| Compound | Space group | System | Theory | Remark | Result |
|---|---|---|---|---|---|
| TiW | Cmmm | - | rev-vdW-DF2 | - | density of states within about 0.2 eV of the Fermi level 1.395 states/eV per atom; mean Fermi velocity 4.107 10⁵ m/s |
| (110)-oriented cadmium monoxide surface | Fm-3m | 8.3 Å film | DFT (PBEsol) | doubtful | density of states within about 0.2 eV of the Fermi level 0.161 states/eV per atom |